Calculated properties

When cubic SnIn7Cu4 [P-43m, no. 215] is calculated with MACE-MPA-0 (machine-learned potential), the bulk elastic modulus is 55 GPa.
We ran HSE06+D3(BJ)-ATM on trigonal HgCd5Se6 [P3m1, no. 156] and found that its calculated direct gap Eg,dir is 1.107 eV.
We ran r²SCAN+rVV10 on tetragonal Cu2YLaSb4 [P4mm, no. 99] (+2.4% uniaxial deformation along [100]) and found that its D(E) averaged from about 0.2 eV below to about 0.2 eV above EF is 0.323 states/eV per atom.
We ran r²SCAN on hexagonal OsTiP [P-62m, no. 189] (-3% equibiaxial strain in (10-10)) and found that its lattice parameter c is 3.597 Å, its theoretical density is 11.13 g/cm^3, its mean nearest-neighbour (NN) spacing is 2.412 Å, its shortest bond length from Os to its first coordination sphere is 2.331 Å, its largest Os–ligand distance in the first coordination shell is 2.938 Å and its ε⊥ (normal to the (10-10) plane) is 2.528 %. As measured, unstrained OsTiP (ordered Fe2P type, P-62m) has a = 6.285, c = 3.625 Å.